Calculated properties

Pt5TlAs (P4/mmm), neutral Tl vacancy, 28-atom cell, from the pure elements | PET-OMat-S (machine-learned potential) | E_f 1.34 eV
Rh5Ga2Ge (Pbam, No. 55), V_Ga^0, 32-atom cell, from the pure elements | PET-OMAD-S (machine-learned potential) | E_f 3.08 eV
RhPd2In4 (I4/mmm, No. 139), Pd_In^0, 28-atom cell, from the pure elements | r2SCAN | E_f -0.03 eV
Pt5Au4 (I4/mmm, No. 139), Pt_Au^0, 27-atom cell, Pt-rich | r2SCAN+rVV10 | E_f 0.20 eV
Ti2VMo5N4 (Pmm2, No. 25), v_Mo^0 (site 1 of 5), 24-atom cell, from the pure elements | LAK (remark: doubtful: it includes the strain energy of another functional's geometry) | E_f 1.93 eV
CaYTeSe (R3m, No. 160), N_i^0, 28-atom cell, from the pure elements | r2SCAN | E_f -1.80 eV
Y4PtSe2S (P2/m, No. 10), V_Pt^0, 32-atom cell, from the pure elements | PET-OMAD-S (machine-learned potential) | E_f 2.33 eV
Y3Ir7Ni2 (C2/m), neutral Y vacancy (20-fold site), 36-atom cell, from the pure elements | PET-OMat-S (machine-learned potential) | E_f 5.06 eV